Calculated properties

| crystal | system | functional | remark | result |
|---|---|---|---|---|
| beta-gallium sesquioxide | phosphorus incorporated on the oxygen sublattice, charge 0, spin 1/2, on the O site with 3 Ga at a mean 1.91 Å, about Cs symmetry, nucleus: P with 3 Ga at 2.20 to 2.28 Å, part of the defect and with the most spin | PBEsol on HSE06 geometries | this charge is never the stable one; the isotropic part lacks core polarization; in a test radical the isotropic part was over 25% off the all-electron value | isotropic ³¹P hyperfine coupling constant 344 MHz; b(³¹P) (A∥ = a + 2b) 224 MHz |
| gaseous ZnMe(CF3) | name: methyl(trifluoromethyl)zinc | r²SCAN-D4//ωB97X-D3(BJ) | this method's mean absolute error is over its lab check's limit | vertical ionisation energy (VIE) 9.98 eV |
| Mg/Ta co-substituted AlN in the layered hexagonal phase, kept flat, with cation-site fractions of 16.7% and 8.33%, respectively | lattice-matched in plane to wurtzite (0001), biaxially strained by +3%, one SQS supercell (Al36Mg8Ta4N48) | r²SCAN+rVV10 | not checked against measurements | unit-cell parameter a 3.275 Å; c-axis lattice parameter 4.294 Å |
| perovskite BaTiO3 | (001) film at -3% biaxial strain, space group P4mm, pseudocubic axes a ≤ b | LDA | the same calculation in r2SCAN+rVV10 missed its lab check; the cell is polar, so this may be a frozen ferroelectric's response; r2SCAN+rVV10 missed a lab check of how strain shifts anatase's soft mode | frequency of the soft mode polarized along a 186 cm⁻¹; soft-mode frequency (E ∥ b) 186 cm⁻¹; soft TO mode frequency for E ∥ c 176 cm⁻¹; relative weight of the soft mode in the phonon part of the permittivity (E ∥ a) 0.28; soft-mode fraction of the ionic dielectric constant along b 0.28; relative contribution of the soft mode to the lattice dielectric constant along c 0.43 |
| an isolated pair of neutral F and V atoms | lowest electronic state found, relative to the separate atoms | scalar-relativistic LDA | not checked against measurements | E_int at R = 1.5 Å -5.637 eV |
| amorphous multicomponent oxide with In, Ga and Zn cations in a mole ratio of 4:1:1 | H atom (of a hydroxyl; nearest O at 0.972 and 2.37 Å; its O has In at 2.24 Å (which has 6 O), In at 2.25 Å (6 O), In at 2.46 Å (5 O)) at an O vacancy holding two H (charge +2; as one H on metal and a hydroxyl; the missing O was bonded to 4 In; nearest metals In at 2.1 Å, In at 2.2 Å, In at 2.3 Å, In at 2.7 Å and In at 3.6 Å) | r2SCAN | such values missed their lab check, which had only other elements; a learned potential made the glass; includes a lasting rearrangement of the glass | C_Q(²H) 0.283 MHz; asymmetry parameter η of the electric field gradient tensor 0.02 |
| interstitial H in amorphous InGaZnO4 of low density (5.53 g/cm³) | 168-atom sample no. 4 | HSE06 + transition-state theory with r²SCAN prefactors | a learned potential made the glass; the activation energy is too high, to judge by measurements; corrected for the glass's own relaxation | activation energy of the defect diffusion coefficient, charge +1, 100–400 °C 1.24 eV; log10 D_0 (cm²/s), q = +1, 100–400 °C -1.9 |
| clean ruthenium (0001) surface | inhibitor layer of dichlorodimethylsilane (bound by SiMe2Cl2 → SiC2H5Cl2* + ½ H2), supercell area of 1.57 nm² | rev-vdW-DF2//r²SCAN+rVV10 | r2SCAN+rVV10 missed its lab check on layers' densities and losses; a denser layer of further products may form; a molecule has in effect broken | ΔE per molecule added, θ = 1.9 → 2.5 nm⁻² -0.55 eV |